Calculated properties

When Mg$_4$Sb$_2$O$_9$ [P-3c1, no. 165] is calculated with r2SCAN meta-GGA, the rms displacement at 298 K (Mg, c) is 0.072 Å, the rms displacement at 298 K (Mg, perpendicular to c) is 0.068 Å, the rms displacement at 298 K (Sb, c) is 0.051 Å, the rms displacement at 298 K (Sb, perpendicular to c) is 0.053 Å, the rms displacement at 298 K (O, c) is 0.071 Å and the rms displacement at 298 K (O, perpendicular to c) is 0.068 Å. We ran r2SCAN+U on GaWMoO$_6$ [Pc, no. 7] and found that its rms displacement at 298 K (Mo, a) is 0.056 Å, its rms displacement at 298 K (Mo, b) is 0.055 Å, its rms displacement at 298 K (Mo, c) is 0.057 Å, its rms displacement at 298 K (O, a) is 0.074 Å, its rms displacement at 298 K (O, b) is 0.074 Å and its rms displacement at 298 K (O, c) is 0.068 Å. When SrZn$_2$F$_6$ [P-31m, no. 162] is calculated with r2SCAN meta-GGA, the rms displacement at 298 K (Sr, c) is 0.086 Å, the rms displacement at 298 K (Sr, perpendicular to c) is 0.110 Å, the rms displacement at 298 K (Zn, c) is 0.113 Å, the rms displacement at 298 K (Zn, perpendicular to c) is 0.094 Å, the rms displacement at 298 K (F, c) is 0.137 Å and the rms displacement at 298 K (F, perpendicular to c) is 0.128 Å. We ran r2SCAN meta-GGA on Pr$_2$Te$_4$O$_{11}$ [C2/c, no. 15] and found that its rms displacement at 298 K (O, a) is 0.102 Å, its rms displacement at 298 K (O, b) is 0.108 Å and its rms displacement at 298 K (O, c) is 0.112 Å. We ran r2SCAN meta-GGA on Pd$_2$ZrO$_6$ [P-31m, no. 162] and found that its rms displacement at 298 K (Pd, c) is 0.055 Å, its rms displacement at 298 K (Pd, perpendicular to c) is 0.048 Å, its rms displacement at 298 K (Zr, c) is 0.055 Å, its rms displacement at 298 K (Zr, perpendicular to c) is 0.060 Å, its rms displacement at 298 K (O, c) is 0.075 Å and its rms displacement at 298 K (O, perpendicular to c) is 0.071 Å. When Ruddlesden–Popper Sr$_3$Ti$_2$O$_7$ [I4/mmm, no. 139] is calculated with r2SCAN meta-GGA, the rms displacement at 298 K (Sr, c) is 0.071 Å, the rms displacement at 298 K (Sr, perpendicular to c) is 0.084 Å, the rms displacement at 298 K (Ti, c) is 0.070 Å, the rms displacement at 298 K (Ti, perpendicular to c) is 0.061 Å, the rms displacement at 298 K (O, c) is 0.084 Å and the rms displacement at 298 K (O, perpendicular to c) is 0.089 Å. We ran r2SCAN meta-GGA on K$_5$ScO$_4$ [Pmmn, no. 59] and found that its rms displacement at 298 K (K, a) is 0.156 Å, its rms displacement at 298 K (K, b) is 0.131 Å, its rms displacement at 298 K (K, c) is 0.137 Å, its rms displacement at 298 K (Sc, a) is 0.112 Å, its rms displacement at 298 K (Sc, b) is 0.104 Å and its rms displacement at 298 K (Sc, c) is 0.100 Å. We ran r2SCAN meta-GGA on Ba2MgSi2O7 [P-421m] and found that its rms displacement at 298 K (O, c) is 0.089 Å and its rms displacement at 298 K (O, perpendicular to c) is 0.096 Å. We ran r2SCAN+U on tavorite LiFe(PO$_4$)(OH) and found that its rms displacement at 298 K (Li, a) is 0.111 Å, its rms displacement at 298 K (Li, b) is 0.104 Å, its rms displacement at 298 K (Li, c) is 0.147 Å, its rms displacement at 298 K (Fe, a) is 0.070 Å, its rms displacement at 298 K (Fe, b) is 0.067 Å and its rms displacement at 298 K (Fe, c) is 0.069 Å. When Ba2VSe4 [P21/m] is calculated with r2SCAN+rVV10, the rms displacement at 298 K (Se, a) is 0.130 Å, the rms displacement at 298 K (Se, b) is 0.128 Å and the rms displacement at 298 K (Se, c) is 0.119 Å. When marcasite NaO$_2$ is calculated with r2SCAN meta-GGA, the rms displacement at 298 K (Na, a) is 0.145 Å, the rms displacement at 298 K (Na, b) is 0.150 Å, the rms displacement at 298 K (Na, c) is 0.147 Å, the rms displacement at 298 K (O, a) is 0.134 Å, the rms displacement at 298 K (O, b) is 0.152 Å and the rms displacement at 298 K (O, c) is 0.173 Å. We ran r2SCAN meta-GGA on B-type Gd$_2$O$_3$ and found that its rms displacement at 298 K (Gd, a) is 0.077 Å, its rms displacement at 298 K (Gd, b) is 0.065 Å, its rms displacement at 298 K (Gd, c) is 0.073 Å, its rms displacement at 298 K (O, a) is 0.098 Å, its rms displacement at 298 K (O, b) is 0.082 Å and its rms displacement at 298 K (O, c) is 0.088 Å. When Dy$_2$NiMnO$_6$ double perovskite is calculated with r2SCAN+U, the rms displacement at 298 K (Mn, a) is 0.053 Å, the rms displacement at 298 K (Mn, b) is 0.053 Å, the rms displacement at 298 K (Mn, c) is 0.053 Å, the rms displacement at 298 K (O, a) is 0.072 Å, the rms displacement at 298 K (O, b) is 0.071 Å and the rms displacement at 298 K (O, c) is 0.073 Å. We ran r2SCAN meta-GGA on ZnPtTeO$_6$ [P4$_2$nm, no. 102] and found that its rms displacement at 298 K (O, c) is 0.062 Å and its rms displacement at 298 K (O, perpendicular to c) is 0.083 Å. When Gd$_2$Zn(SO$_4$)$_2$(TeO$_3$)$_2$ [P-1, no. 2] is calculated with r2SCAN meta-GGA, the rms displacement at 298 K (Gd, a) is 0.086 Å, the rms displacement at 298 K (Gd, b) is 0.079 Å, the rms displacement at 298 K (Gd, c) is 0.081 Å, the rms displacement at 298 K (Zn, a) is 0.087 Å, the rms displacement at 298 K (Zn, b) is 0.103 Å and the rms displacement at 298 K (Zn, c) is 0.091 Å. We ran r2SCAN meta-GGA on Pr$_2$Cu$_2$O$_5$ [Pbam, no. 55] and found that its rms displacement at 298 K (Pr, a) is 0.086 Å, its rms displacement at 298 K (Pr, b) is 0.072 Å, its rms displacement at 298 K (Pr, c) is 0.068 Å, its rms displacement at 298 K (Cu, a) is 0.075 Å, its rms displacement at 298 K (Cu, b) is 0.074 Å and its rms displacement at 298 K (Cu, c) is 0.056 Å. We ran r2SCAN meta-GGA on K$_2$NaAlO$_3$ [Cmme, no. 67] and found that its rms displacement at 298 K (K, a) is 0.120 Å, its rms displacement at 298 K (K, b) is 0.135 Å, its rms displacement at 298 K (K, c) is 0.108 Å, its rms displacement at 298 K (Na, a) is 0.101 Å, its rms displacement at 298 K (Na, b) is 0.108 Å and its rms displacement at 298 K (Na, c) is 0.110 Å. When Nd$_3$AgSiS$_7$ [P6$_3$, no. 173] is calculated with r2SCAN meta-GGA, the rms displacement at 298 K (Ag, c) is 0.124 Å, the rms displacement at 298 K (Ag, perpendicular to c) is 0.096 Å, the rms displacement at 298 K (Nd, c) is 0.085 Å, the rms displacement at 298 K (Nd, perpendicular to c) is 0.085 Å, the rms displacement at 298 K (Si, c) is 0.074 Å and the rms displacement at 298 K (Si, perpendicular to c) is 0.085 Å. We ran r2SCAN meta-GGA on brownmillerite Sr$_2$In$_2$O$_5$ [Ima2, no. 46] and found that its rms displacement at 298 K (Sr, a) is 0.082 Å, its rms displacement at 298 K (Sr, b) is 0.087 Å, its rms displacement at 298 K (Sr, c) is 0.098 Å, its rms displacement at 298 K (In, a) is 0.078 Å, its rms displacement at 298 K (In, b) is 0.072 Å and its rms displacement at 298 K (In, c) is 0.075 Å. When La$_3$PtO$_7$ [Cmcm, no. 63] is calculated with r2SCAN meta-GGA, the rms displacement at 298 K (O, a) is 0.100 Å, the rms displacement at 298 K (O, b) is 0.114 Å and the rms displacement at 298 K (O, c) is 0.084 Å. We ran r2SCAN meta-GGA on Sr5Ga6O14 [P21/c] and found that its rms displacement at 298 K (Sr, a) is 0.100 Å, its rms displacement at 298 K (Sr, b) is 0.099 Å, its rms displacement at 298 K (Sr, c) is 0.096 Å, its rms displacement at 298 K (Ga, a) is 0.080 Å, its rms displacement at 298 K (Ga, b) is 0.074 Å and its rms displacement at 298 K (Ga, c) is 0.075 Å. When Ba$_2$ZrMoO$_6$ [I4/mmm, no. 139] is calculated with r2SCAN+U, the rms displacement at 298 K (O, c) is 0.086 Å and the rms displacement at 298 K (O, perpendicular to c) is 0.088 Å. We ran r2SCAN meta-GGA on CuGaSeS [Cc] and found that its rms displacement at 298 K (Cu, a) is 0.121 Å, its rms displacement at 298 K (Cu, b) is 0.121 Å, its rms displacement at 298 K (Cu, c) is 0.122 Å, its rms displacement at 298 K (Ga, a) is 0.095 Å, its rms displacement at 298 K (Ga, b) is 0.094 Å and its rms displacement at 298 K (Ga, c) is 0.093 Å. When CrNb$_2$S$_6$ [C2/m, no. 12] is calculated with r2SCAN+rVV10, the rms displacement at 298 K (Cr, a) is 0.098 Å, the rms displacement at 298 K (Cr, b) is 0.076 Å, the rms displacement at 298 K (Cr, c) is 0.098 Å, the rms displacement at 298 K (Nb, a) is 0.121 Å, the rms displacement at 298 K (Nb, b) is 0.090 Å and the rms displacement at 298 K (Nb, c) is 0.129 Å.